1. monoclinic HfO2 (space group P21/c), substitutional F impurity at the O site (FO), threefold O site, charge +1: r2SCAN nearest-neighbor F–O distance 2.47 Å, F–O stretching force constant for the nearest O atom 3.9 eV/Å², distance between F and its 2nd closest neighboring O atom 2.53 Å, F–O stretching force constant for the 2nd nearest O atom 3.5 eV/Å²
2. monoclinic ZrO2 (space group P21/c), F on O's site, threefold O site, charge +1: r2SCAN nearest-neighbor F–O distance 2.50 Å, F–O stretching force constant for the nearest O atom 3.6 eV/Å², distance between F and its 2nd closest neighboring O atom 2.56 Å, F–O stretching force constant for the 2nd nearest O atom 3.2 eV/Å²